DFT results

hybrid DFT (HSE06) run on Ac2 Cu1 O4 (space group I4/mmm) finished: calculated min. direct gap = 3.28 eV, density ρ = 9.52 g/cm³
r2SCAN0 run on F6 K1 Rb2 Tl1 (space group Fm3̄m) finished: calculated min. direct gap = 7.33 eV, density ρ = 4.46 g/cm³, energy relative to competing phases = 27 meV atom⁻¹